First-principles data

We ran PBEsol on YScPdCu (F-43m, cubic) and found that its formation energy per atom is -0.53 eV atom⁻¹.

When Zr2CoIr3In2 (C222, orthorhombic) (ε_biax = +3% in the (010) plane) is calculated with r2SCAN+rVV10, the calculated energy gap is 0.00 eV.

When YScAl2N4 (C2/m, monoclinic) (ε_biax = +4.5% in the (001) plane) is calculated with PET-OMat-S+D3(BJ) (machine-learned potential), the mean atomic volume is 11.1 A^3/atom.

When Sn3Ge8Pb (P3m1, trigonal) is calculated with optPBE-vdW, the lowest Γ-point phonon frequency excluding acoustic modes (imaginary reported as negative) is 16.20 cm-1.